Simulation summary

Calculations on a nanosheet of InSbSeTe2 (space group R3m, No. 160) (1 layer) with DFT-LDA (remark: doubtful: it includes the strain energy of another functional's geometry) yield an E_f of -0.21 eV atom⁻¹.

Calculations on the (001) surface plane of NbIrSi (space group Pnma, No. 62) (3.6 Å film) with GGA-PBEsol yield a surface energy γ of 2.80 J/m^2.

With SevenNet-l3i5+D3(BJ) (machine-learned potential), we obtain for Ag2Bi2TeSCl4 (space group Amm2, No. 38) (remark: doubtful: the cell and its end members may not have kept one structure) an enthalpy of mixing ΔH_mix from the Cmcm end members AgBiSCl2 and AgBiTeCl2 of -7.629 meV/atom.

With r²SCAN, we obtain for a nanosheet of MoPI (space group P6_3mc, No. 186) (4 layers) a density of states within about 0.2 eV of the Fermi energy of 0.371 states/eV per atom.

With GGA-PBEsol, we obtain for Al substituting for Cu in Ni2Cu2N (space group P4/mmm) (25% Al) a density of states within about 0.4 eV of the Fermi energy of 0.487 states/eV per atom.

With r²SCAN+rVV10, we obtain for SrPbHfTiO6 (space group Pmmm, No. 47) (remark: doubtful: the cell and its end members may not have kept one structure) an enthalpy of mixing ΔH_mix from the P4/mmm end members Sr2HfTiO6 and Pb2HfTiO6 of -0.432 meV/atom.

Calculations on the (10-10) surface of HfRe2 (space group P63/mmc) (9.0 Å film) with GGA-PBEsol yield an electron work function of 4.10 eV.

With DFT-LDA, we obtain for a neutral native N interstitial in ordered In0.5Al0.5N (space group P3m1, No. 156) (36-atom cell) a calculated widest gap in the density of states around E_F of 0.210 eV and a calculated E_gap (HOMO-LUMO) of 0.210 eV. Experiment gives In0.5Al0.5N (alloy, wurtzite, P63mc) an optical gap of 2.56 eV (film, sputtered on sapphire, degenerate n-type 10^20-10^21 cm-3, Burstein-Moss shifted).

Calculations on the (100) surface of PdNiGeSi (space group Pmn21) (6.8 Å film) with GGA-PBE yield a surface energy γ of 1.30 J/m^2.

With PBE+rVV10L, we obtain for Co2CuAg (space group P-6m2) a density of states within about 0.4 eV of the Fermi energy of 1.025 states/eV per atom, a spin polarization ratio near the Fermi energy of -68.39 % and a maximum local spin moment of 1.786 μ_B.

With GGA-PBE, we obtain for a nanosheet of BaBi2O4 an IP of 4.84 eV.

With GGA-PBEsol, we obtain for a sheet of PtSeS (remark: doubtful: the cell and its end members may not have kept one structure) an E_mix (reference: PtS2 and PtSe2 sheets of the same type) of 2.984 meV/atom.

With GGA-PBE, we obtain for the (11-20) surface plane of copper indium oxide (CuInO2) (space group P3m1, No. 156) (5.2 Å film) a surface energy γ of 0.60 J/m^2.

With HSE, we obtain for the (11-20) surface plane of wurtzite cadmium telluride (space group P6_3mc, No. 186) (6.9 Å film) an IP of 5.94 eV. Experiment gives CdTe (phase not stated) an ionisation energy of 5.78 eV (photothreshold).

With GGA-PBE, we obtain for a Sn-on-P substitution (next to 3 Al and 1 In) in CuPt-ordered In0.5Al0.5P (1 in 14) (remark: doubtful: it includes the strain energy of another functional's geometry) a substitution energy of 2.25 eV.

With PBE+D3, we obtain for Na2AgCuI4 (space group P-42m, No. 111) an E_f of -0.86 eV atom⁻¹.

Calculations on Ba4Zr2HfPbO12 (space group I4/mmm) with GGA-PBEsol yield an E_f of -3.05 eV atom⁻¹.

Calculations on a Fe-on-Ni substitution (6-fold site) in LaNiZn (space group P31m, No. 157) (1 in 9) with GGA-PBEsol yield a substitution energy of 1.15 eV.

With DFT-LDA, we obtain for a nanosheet of HfSn2Te5Se (remark: doubtful: it includes the strain energy of another functional's geometry) an E_mix (reference: HfSn2Se6 and HfSn2Te6 sheets of the same type) of -22.50 meV/atom.

With GGA-PBE, we obtain for a neutral O vacancy in a sheet of Bi2OS2 (20-atom cell) a calculated E_gap (HOMO-LUMO) of 0.025 eV.

Calculations on β-gallium(II) sulfide (space group P6_3/mmc, No. 194) with PBEsol+D3 yield a conduction-band effective mass of 0.54 m0.

Calculations on a (0001) film of Tl (about 14 Å thick, with In for the outermost Tl) with DFT-LDA yield an electron work function of 4.03 eV.

With DFT-LDA, we obtain for a neutral Si vacancy (site 2 of 2) in SnGe2Si3N8 (space group C2, No. 5) (28-atom cell) a total spin magnetic moment of the cell of 3.999 μ_B and a maximum local spin moment of 0.297 μ_B.

Calculations on the (10-11) surface plane of Ag4Al (space group R-3m, No. 166) (10.0 Å film) with r²SCAN yield a density of states within about 0.2 eV of the Fermi energy of 0.285 states/eV per atom.